## titanium sulfide Ti15S28 [P-3], (0001) surface
r2SCAN+rVV10 results
work function Φ: 5.69 eV

## LuMg2SbO6 [R-3]
HSE06 hybrid DFT results
calculated direct band gap: 5.58 eV
calculated fundamental gap including spin–orbit effects: 5.39 eV

## AgSbSiO5(100) surface [Pnna]
r2SCAN meta-GGA results
remark: perhaps lowered by a distortion
E_surf: 1.35 J/m²

## hafnium tin oxide HfSnO4 [Amm2], (011) surface
r2SCAN meta-GGA results
E_surf: 1.50 J/m²